First-principles data

When the band of the symmetric Si-H stretch of SiH2 bonded to Si (one mode per cell) at the reacting site after the step Si2H6(g) → Si2H5* + H* (at the two atoms of one dimer (bare Si and bare Si)) on adsorbate-free Si(001)-(2x1) (2.4 nm² cell) is calculated with GGA-PBEsol (remark: the product may have lower forms), the ω_harm is 2081 cm⁻¹.
When the P_Si–F_O complex in quartz (silicon(IV) oxide) in P3_221, no. 154 (charge 0, C1 symmetry, local vibrational mode: the 3rd highest of 3, mostly of atoms other than the defect's P and F, in a phonon gap) is calculated with RPBE at r²SCAN's lattice (remark: its lab check passed, but had no case like this), the harmonic vibrational wavenumber is 878 cm⁻¹.
We ran RPBE at r²SCAN's lattice on C on O's site next to Zr on Al's site in α-Al2O3 in R-3c (charge -1, C1 symmetry, local vibrational mode: the highest of 2) (remark: its lab check passed, but had no case like this) and found that its harmonic vibrational wavenumber is 1038 cm⁻¹.
We ran HSE06-D3(BJ) on the band of the rock of NH2 bonded to Si (2 modes per cell) at the reacting site before the step N-H* + SiMe3Cl → N-SiMe2Cl* + CH4 on β-Si3N4(0001) with NH2 and NH coverages of 6.0 and 6.0 nm⁻² (1.5 nm² cell) (remark: such values missed their lab check in r2SCAN+rVV10; less sure, as it couples to atoms that were held) and found that its intensity-weighted band centre (harmonic) is 884 cm⁻¹.
When the N_i–N_i complex in m-hafnium(IV) oxide (charge -1, Ci symmetry, local vibrational mode: the only one, mainly a stretch of N-N) is calculated with r²SCAN (remark: its lab check passed, but had no case like this), the harmonic vibrational wavenumber is 2032 cm⁻¹ and the ω_harm (¹⁴N → ¹⁵N at both defect N sites) is 1963 cm⁻¹.